Calculated properties

| crystal | space group | case | functional | remark | ΔHf [eV atom⁻¹] |
|---|---|---|---|---|---|
| GaBIn2P4 | P-4m2 | 1 + 1 superlattice | MS2 | - | -0.07 |
| ScIn2GaN4 | R-3m | - | PBEsol | - | -0.42 |
| InGaNAs | Pm | 1 + 1 superlattice | PBEsol | - | 0.01 |
| CoCuP4 | P-1 | - | LDA | - | -0.28 |
| PdCoSi2 | No. 59 | - | optB88-vdW | - | -0.29 |
| CrPCl | - | free-standing 2D crystal | PET-OMat-S (machine-learned potential) | doubtful: it includes the strain energy of another functional's geometry | -0.36 |
| GeSb2Se4 | - | free-standing 2D crystal | PET-MAD-S 1.6 (machine-learned potential) | doubtful: it includes the strain energy of another functional's geometry | -0.20 |
| TiNbC | No. 156 | - | vdW-DF-cx | doubtful: it includes the strain energy of another functional's geometry | -0.63 |